Simulation summary

| formula | space group | method | result |
|---|---|---|---|
| La3CuAu3 | Imm2, no. 44 | r²SCAN | theoretical band gap 0.0 eV |
| Ag2AlF5 | Cmcm, no. 63 | r²SCAN | electrons per atom (filled shells, Ag 4d) 9.9; band centre from the valence band top (filled shells, Ag 4d) -0.87 eV; electrons per atom (filled shells, Al 3p) 0.5; band centre from the valence band top (filled shells, Al 3p) -5.27 eV; electrons per atom (filled shells, F 2p) 5.7; band centre from the valence band top (filled shells, F 2p) -3.95 eV |
| CsAtCl2 | R-3m | r²SCAN | r2SCAN gap without the coupling 2.29 eV |
| Ca2TiPt7P3 | I-4m2 | r²SCAN | states at the Fermi level per eV per atom of its element (Ca 3d) 0.19; states at the Fermi level per eV per atom of its element (Ti 3d) 1.03; states at the Fermi level per eV per atom of its element (Pt 5d) 0.34; states at the Fermi level per eV per atom of its element (P 3p) 0.33 |